When the gas-phase reaction SiEt4 + H2O → SiEt3(OH) + C2H6 is calculated with r2SCAN-D4//PBE0-D3(BJ) (remark: not checked against measurements; the barrier from the reactants' complex may be much higher), the one-step activation enthalpy at 298 K relative to the separated reactants is 189.1 kJ/mol. We ran r2SCAN-D4//PBE0-D3(BJ) on the gas-phase reaction SiH2Me2 + NH3 → SiHMe2(NH2) + H2 (remark: not checked against measurements; the barrier from the reactants' complex may be much higher) and found that its one-step activation enthalpy at 298 K relative to the separated reactants is 152.3 kJ/mol. We ran PW6B95-D3(BJ)//ωB97X-D3(BJ) on the gas-phase reaction HfCpCl3 + Si(OOH)(OSiH3)3 → Hf(OOSi(OSiH3)3)Cl3 + CpH (second reactant: a molecular model of a hydroperoxide; surface modeled: silica) (remark: not checked against measurements; another of the model's groups binds in the highest saddle, which may lie too low; part of the path wasn't followed, so the barrier may be higher) and found that its enthalpy barrier at 298 K with respect to the free reactants on the singlet potential energy surface is 44.3 kJ/mol. When the gas-phase silylation SiCl(CH3)3 + Si2H6 → CH3SiCl(CH3)SiH3 + SiH3CH3 is calculated with r2SCAN-D4//ωB97X-D3(BJ) (remark: not checked against measurements), the enthalpy barrier at 298 K with respect to the free reactants on the singlet potential energy surface is 320.0 kJ/mol. When the gas-phase reaction Al(N(CH3)2)2(hfac) → AlH(N(CH3)2)(hfac) + CH3NCH2 (hfac: hexafluoroacetylacetonate) is calculated with r2SCAN-D4//PBE0-D3(BJ) (remark: the same calculation in ωB97M-V missed its lab check on main-group barriers), the activation enthalpy at 298 K (one step) is 208.5 kJ/mol. We ran ωB97M-V//ωB97X-D3(BJ) on the gas-phase addition RuO4 + HCHO → RuO2(HCOO)(OH) (remark: not checked against measurements; spin-contaminated; part of the path wasn't followed, so the barrier may be higher) and found that its enthalpy barrier at 298 K with respect to the free reactants on the singlet potential energy surface is 50.3 kJ/mol. We ran PBE0-D3(BJ)//ωB97X-D3(BJ) on the gas-phase oxidative addition MoCp2 + SiH2Cl2 → MoH(SiHCl2)Cp2 (remark: the same calculation in ωB97M-V missed its lab check on activation energies; spin-contaminated) and found that its enthalpy barrier at 298 K with respect to the free reactants on the singlet potential energy surface is 12.7 kJ/mol. We ran PW6B95-D3(BJ)//ωB97X-D3(BJ) on the silyl-transfer reaction SnCl2 + Si2H6 → Sn(SiH3)Cl + SiH3Cl in the gas phase (remark: not checked against measurements) and found that its enthalpy barrier at 298 K with respect to the free reactants on the singlet potential energy surface is 101.3 kJ/mol. We ran ωB97M-V//ωB97X-D3(BJ) on MoO2Cl2 + SiH3N(CH3)2 → MoO2(N(CH3)2)Cl + SiH3Cl (ligand exchange, gas phase) (remark: not checked against measurements) and found that its enthalpy barrier at 298 K with respect to the free reactants on the singlet potential energy surface is 15.1 kJ/mol. When the gas-phase reaction B(OMe)3 + H2O → B(OH)(OMe)2 + MeOH is calculated with PBE0-D3(BJ) (remark: not checked against measurements; the barrier from the reactants' complex may be much higher), the one-step activation enthalpy at 298 K relative to the separated reactants is 85.0 kJ/mol and the entropy change from separated reactants to the transition state of one step (298 K, 1 bar) is -145 J/(mol K). When the gas-phase reaction CH3CH2OH + cyclo[NHSiH2NHSiH2] → CH3CH2OSiH2NHSiH2NH2 (second reactant: a molecular model of a silazane ring of two Si; surface modeled: silicon nitride) is calculated with ωB97M-V//ωB97X-D3(BJ) (remark: not checked against measurements; a structure keeps a stray imaginary mode), the enthalpy barrier at 298 K with respect to the free reactants on the singlet potential energy surface is 30.5 kJ/mol. We ran PBE0-D3(BJ) on the gas-phase reaction AsMe3 + HF → AsMe2F + CH4 (remark: not checked against measurements; the barrier from the reactants' complex may be much higher) and found that its one-step activation enthalpy at 298 K relative to the separated reactants is 189.3 kJ/mol and its entropy change from separated reactants to the transition state of one step (298 K, 1 bar) is -131 J/(mol K). When the gas-phase reaction HfI4 + SiF(OH)(OSiH3)2 → Hf(OSiF(OSiH3)2)I3 + HI (second reactant: a molecular model of a silanol beside a fluoride; surface modeled: silica) is calculated with PBE0-D3(BJ)//ωB97X-D3(BJ) (remark: not checked against measurements; another of the model's groups binds in the highest saddle, which may lie too low), the enthalpy barrier at 298 K with respect to the free reactants on the singlet potential energy surface is -6.0 kJ/mol. When the gas-phase reaction GaMe2(OiPr) + NH3 → GaMe(NH2)(OiPr) + CH4 is calculated with ωB97M(2)//PBE0-D3(BJ) (remark: not checked against measurements; the barrier from the reactants' complex may be much higher), the one-step activation enthalpy at 298 K relative to the separated reactants is 92.2 kJ/mol. We ran ωB97M-V//PBE0-D3(BJ) on the gas-phase reaction Ge(iBu)4 → GeH(iBu)3 + Me2C=CH2 (remark: not checked against measurements) and found that its enthalpy of activation at 298 K (one step) is 352.4 kJ/mol, its one-step Gibbs energy of the transition state relative to the reactants at 298 K and 1 bar is 350 kJ/mol, its one-step Gibbs energy of the transition state relative to the reactants at 500 K and 1 bar is 347 kJ/mol and its one-step Gibbs energy of the transition state relative to the reactants at 700 K and 1 bar is 344 kJ/mol. We ran ωB97M-V//PBE0-D3(BJ) on the gas-phase reaction ZrCp(OiPr)3 → ZrCp(OH)(OiPr)2 + propene (remark: not checked against measurements) and found that its enthalpy of activation at 298 K (one step) is 264.9 kJ/mol, its one-step Gibbs energy of the transition state relative to the reactants at 298 K and 1 bar is 266 kJ/mol, its one-step Gibbs energy of the transition state relative to the reactants at 500 K and 1 bar is 267 kJ/mol and its one-step Gibbs energy of the transition state relative to the reactants at 700 K and 1 bar is 268 kJ/mol. When the gas-phase reaction MoCl4(thf)2 + SiH4 → MoHCl3(thf)2 + SiH3Cl (thf: tetrahydrofuran) is calculated with r2SCAN-D4//PBE0-D3(BJ) (remark: not checked against measurements; oxidative addition wasn't searched), the one-step activation enthalpy at 298 K relative to the separated reactants is 80.1 kJ/mol. When the gas-phase reaction NbHF4 → NbF3 + HF is calculated with r2SCAN-D4//PBE0-D3(BJ) (remark: not checked against measurements; the saddle lies below the separated products; the products need a change of spin), the enthalpy of activation at 298 K (one step) is 238.9 kJ/mol. When the gas-phase reaction cyclo[CH2CH2CH2CH2CH2CH2] → cyclo[CH2CH2CH2CH2CHCH] + H2 is calculated with r2SCAN+rVV10//ωB97M-V (remark: the same calculation in ωB97M-V missed its lab check on main-group barriers), the activation enthalpy at 298 K (one step) is 481.9 kJ/mol. When the gas-phase reaction AsH2(tBu) → AsH + isobutane is calculated with r2SCAN-D4//PBE0-D3(BJ) (remark: not checked against measurements; the products need a change of spin), the enthalpy of activation at 298 K (one step) is 195.9 kJ/mol. When the gas-phase reaction GeCl4 + NH3 → GeCl3(NH2) + HCl is calculated with PBE0-D3(BJ) (remark: not checked against measurements; the barrier from the reactants' complex may be much higher), the one-step activation enthalpy at 298 K relative to the separated reactants is 58.5 kJ/mol and the entropy change from separated reactants to the transition state of one step (298 K, 1 bar) is -141 J/(mol K). When the gas-phase reaction MoEt6 + H2O → MoEt5(OH) + C2H6 is calculated with r2SCAN-D4//PBE0-D3(BJ) (remark: not checked against measurements; the barrier from the reactants' complex may be much higher), the one-step activation enthalpy at 298 K relative to the separated reactants is 54.3 kJ/mol. When the gas-phase reaction PH2(vinyl) → PH + C2H4 is calculated with PBE0-D3(BJ) (remark: not checked against measurements; the saddle lies below the separated products; the products need a change of spin), the enthalpy of activation at 298 K (one step) is 194.8 kJ/mol and the single-step entropy of the transition state relative to the reactants at 298 K and 1 bar is 1 J/(mol K). We ran r2SCAN-D4//ωB97X-D3(BJ) on the gas-phase reaction MoOCl4 + Si(NH2)(OSiH3)3 → MoO(NH2)Cl3 + SiCl(OSiH3)3 (second reactant: a molecular model of an amino group on oxide; surface modeled: silicon oxynitride) (remark: not checked against measurements) and found that its enthalpy barrier at 298 K with respect to the free reactants on the singlet potential energy surface is 23.0 kJ/mol. When the gas-phase reaction Zr(NiPr2)4 → Zr(NHiPr)(NiPr2)3 + propene is calculated with ωB97M-V//PBE0-D3(BJ) (remark: not checked against measurements), the enthalpy of activation at 298 K (one step) is 269.9 kJ/mol, the one-step Gibbs energy of the transition state relative to the reactants at 298 K and 1 bar is 272 kJ/mol, the one-step Gibbs energy of the transition state relative to the reactants at 500 K and 1 bar is 273 kJ/mol and the one-step Gibbs energy of the transition state relative to the reactants at 700 K and 1 bar is 274 kJ/mol. We ran ωB97M-V//PBE0-D3(BJ) on the gas-phase reaction Ta(NtBu)(NEt2)3 + H2O → Ta(NtBu)(NEt2)2(OH) + HNEt2 (remark: not checked against measurements; the reactants first form a complex; the barrier from the reactants' complex may be much higher) and found that its one-step activation enthalpy at 298 K relative to the separated reactants is -7.6 kJ/mol, its one-step Gibbs free energy barrier at 298 K and 1 bar relative to the separated reactants is 44 kJ/mol, its one-step Gibbs free energy barrier at 500 K and 1 bar relative to the separated reactants is 79 kJ/mol and its one-step Gibbs free energy barrier at 700 K and 1 bar relative to the separated reactants is 112 kJ/mol. We ran r2SCAN-D4//PBE0-D3(BJ) on the gas-phase reaction Zr(iPr)(NMe2)3 → ZrH(NMe2)3 + propene (remark: not checked against measurements) and found that its enthalpy of activation at 298 K (one step) is 118.7 kJ/mol. We ran r2SCAN-D4//PBE0-D3(BJ) on the gas-phase reaction Zr(OiPr)4 + NH3 → Zr(NH2)(OiPr)3 + iPrOH (remark: not checked against measurements; the saddle lies below the separated products; the barrier from the reactants' complex may be much higher) and found that its one-step activation enthalpy at 298 K relative to the separated reactants is 29.0 kJ/mol. We ran r2SCAN-D4//ωB97X-D3(BJ) on the gas-phase abstraction Ru(cymene)(tmm) + CH3 → Ru(cyclo[C(C(CH3)2)CHCHC(CH3)CHCH])(tmm) + CH4 (cymene: p-cymene, tmm: trimethylenemethane) (remark: the same calculation in ωB97M-V missed its lab check on activation energies) and found that its 298 K activation enthalpy for the doublet channel measured from the separated-reactant asymptote is 16.5 kJ/mol. We ran PBE0-D3(BJ) on the gas-phase reaction Mo(OMe)5 → MoH(OMe)4 + HCHO (remark: not checked against measurements; the saddle lies below the separated products) and found that its enthalpy of activation at 298 K (one step) is 193.7 kJ/mol and its single-step entropy of the transition state relative to the reactants at 298 K and 1 bar is -6 J/(mol K). We ran CCSD(T)//ωB97X-D3(BJ) on the addition MoO2F2(g) + SiH4(g) → MoH(O)(SiH3O)F2(g) (remark: not checked against measurements; its basis overbinds saddles with such heavy atoms, so the barrier is probably too low) and found that its enthalpy barrier at 298 K with respect to the free reactants on the singlet potential energy surface is 76.2 kJ/mol. When the vapor-phase conversion of SiH2Cl2 and SiH3 into SiH2Cl and SiH3Cl by an abstraction mechanism is calculated with ωB97M-V//ωB97X-D3(BJ) (remark: this method missed its lab check on activation energies), the 298 K activation enthalpy for the doublet channel measured from the separated-reactant asymptote is 72.5 kJ/mol.